| Formula | Symmetry | Functional | ε′(633 nm) | Imaginary permittivity ε″ at 633 nm |
|---|---|---|---|---|
| HfNiRhZn | I-4m2 | DFT (r2SCAN) | -1.1 | 19 |
| Sr2LaIn | P4mm | DFT (r2SCAN) | -6.8 | 12 |
| Au3Ga4La2Zn | P-4m2 | DFT (r2SCAN) | -1.9 | 20 |
| AlGa2Hf2 | Fdd2 | DFT (r2SCAN) | 3.9 | 21 |
| Zn3Zr5 | Cmmm | DFT (r2SCAN) | -6.0 | 22 |
| PrAs | Fm-3m | r2SCAN+rVV10 | 7.1 | 9.1 |
| Sr2Ir2GaSn3 | Cm | DFT (r2SCAN) | -2.1 | 13 |
| Fe5Ni | P4/mmm | DFT (r2SCAN) | -3.0 | 22 |
| Al2CoCrRh2Ti2 | P-4m2 | DFT (r2SCAN) | 15 | 24 |
| PdPt4Zn5 | P4/mmm | DFT (r2SCAN) | -5.5 | 14 |
| SrZn2Al4 | Cmmm | DFT (r2SCAN) | -15 | 29 |
| B4CaRh | Cmmm | DFT (r2SCAN) | 9.6 | 14 |
| AuBr3Tl | Cmc21 | r2SCAN+rVV10 | 4.7 | 1.9 |
| OSb3Zr5 | P63/mcm | DFT (r2SCAN) | -4.3 | 18 |
| Fe4MoZr | F-43m | DFT (r2SCAN) | -1.3 | 29 |
| ordered Ba0.5Ca0.5RhIn2 | Amm2 | DFT (r2SCAN) | -1.5 | 13 |